With HSE06 hybrid DFT, we obtain for MgHg2Se3 [P63mc] (remark: doubtful: it includes the strain energy of another functional's geometry) a formation energy from the elements of -0.67 eV atom⁻¹.

Calculations on LaIrIn5 [P4/mmm] with HSE06 hybrid DFT yield a formation energy from the elements of -0.54 eV atom⁻¹.

Calculations on SrLaAg2Ga2 [P-3m1] with GGA-PBEsol yield a formation energy from the elements of -0.42 eV atom⁻¹.

Calculations on Zr2AgIn [P4/mmm] with r2SCAN meta-GGA yield a formation energy from the elements of -0.23 eV atom⁻¹.

With rMS-RPBEl, we obtain for Ba2SrAg [P4/mmm] a formation energy from the elements of -0.12 eV atom⁻¹.

Calculations on KNaAl2Si2 [P4mm] with r2SCAN meta-GGA yield a formation energy from the elements of -0.14 eV atom⁻¹.

With PET-OMAD-S+D3(BJ) (machine-learned potential), we obtain for CdSbCl [P21/m] a formation energy from the elements of -0.50 eV atom⁻¹.

With GGA-PBEsol, we obtain for BaScGa [P4/nmm] a formation energy from the elements of -0.38 eV atom⁻¹.

With RPA@r²SCAN, we obtain for KHF2 [R-3m] a formation energy from the elements of -2.36 eV atom⁻¹. Experimentally, KHF2 (tetragonal, I4/mcm) has a formation enthalpy of -930.9 kJ/mol (298 K).

Calculations on InAsSb2Se2Te4 [Pm] with SCAN (remark: doubtful: it includes the strain energy of another functional's geometry) yield a formation energy from the elements of -0.16 eV atom⁻¹.

With r2SCAN meta-GGA, we obtain for CdHg2S2Se [R3m] a formation energy from the elements of -0.41 eV atom⁻¹.

Calculations on In2SnF4 [I4/mmm] with vdW-DF2 yield a formation energy from the elements of -2.25 eV atom⁻¹.